First-principles data

## AlCl₃* → AlCl₂* + Cl* on Al/Co-terminated CoAl(110) with 3.3 preadsorbed PF₃ per nm², supercell area of 0.91 nm²
r2SCAN+rVV10//rev-vdW-DF2 results
remark: the same calculation in rev-vdW-DF2 missed its lab check on clean surfaces' barriers; the slab's lower magnetic state isn't used; further bonds break past the saddle
transition-state energy relative to the adsorbed reactant: 0.41 eV
apparent activation energy relative to the gas-phase reactant: -1.89 eV
ΔE_a,app (covered − clean), with gas-phase reference states: -0.03 eV

## interstitial B in amorphous Ta₅₀C₂₅N₂₅, starting positions at the largest voids, after relaxation, mean over sites
PBEsol on r2SCAN geometries results
remark: not checked against measurements; a learned potential made the glass
E_sol vs. bulk B: -0.27 eV

## Ta-site Ge in amorphous Ni₅₀Ta₅₀, averaged over sites
r²SCAN results
remark: not checked against measurements; a learned potential made the glass; only 2 sites gave a value; sites were chosen for an easy hop of the host's atom
binding energy to a neighboring Ta vacancy (positive = attractive): 0.01 eV
ΔE‡ for the hop into a neighboring Ta vacancy: 0.47 eV

## crystalline Lu(iPr-guan)3, molecular crystal, space group P1̄, Z = 2 in the primitive cell, hypothetical structure based on the Er analogue
r2SCAN+rVV10//rev-vdW-DF2 results
remark: the same calculation in rev-vdW-DF2 missed its lab check on differences between like compounds; melting and decomposition are ignored
log10 vapour pressure (Pa) at 25 °C: -9.0
log10 vapour pressure (Pa) at 150 °C: -1.0
log10 vapour pressure (Pa) at 200 °C: 1.0
log10 vapour pressure (Pa) at 250 °C: 2.6
T_subl at p_sat = 1 Torr: 507 K